PBEsol+DMFT run on MnNiSn [F-43m], Co-for-Ni substitution (Co_Ni), substitution level 1/8 finished: long-time d-shell moment in the paramagnet (maximum over sites) = 3.459 μB, largest instantaneous d-electron local moment = 3.633 μB
PBEsol+DMFT run on 6H-BaFeO3 [P63/mmc], neutral Ba vacancy (site 1 of 2), 30-atom cell finished: long-time d-shell moment in the paramagnet (maximum over sites) = 4.498 μB, largest instantaneous d-electron local moment = 4.551 μB
PBEsol+DMFT run on TaNbNi [Fmmm] finished: long-time d-shell moment in the paramagnet (maximum over sites) = 0.123 μB, largest instantaneous d-electron local moment = 1.747 μB
PBEsol+DMFT run on CoPt3 [Pm-3m], Ta-for-Co substitution (Ta_Co), substitution level 1/8 finished: long-time d-shell moment in the paramagnet (maximum over sites) = 1.754 μB, largest instantaneous d-electron local moment = 1.978 μB
PBEsol+DMFT run on rock salt MgSe [Fm-3m], Nb-for-Mg substitution (Nb_Mg), substitution level 1/16 finished: long-time d-shell moment in the paramagnet (maximum over sites) = 2.806 μB, largest instantaneous d-electron local moment = 2.981 μB
PBEsol+DMFT run on RhPdNiAl [F-43m], (110) face, 6.3 Å thick finished: long-time d-shell moment in the paramagnet (maximum over sites) = 0.845 μB, largest instantaneous d-electron local moment = 1.133 μB, effective mass enhancement = 6.680
PBEsol+DMFT run on MgV2O4 [I4_1/amd] (remark: not the ground state) finished: long-time d-shell moment in the paramagnet (maximum over sites) = 1.919 μB, largest instantaneous d-electron local moment = 2.138 μB
PBEsol+DMFT run on HfTiFe2Ir2Ga2 [P-4m2], neutral Hf-on-Ti antisite, 32-atom cell finished: long-time d-shell moment in the paramagnet (maximum over sites) = 0.138 μB, largest instantaneous d-electron local moment = 1.663 μB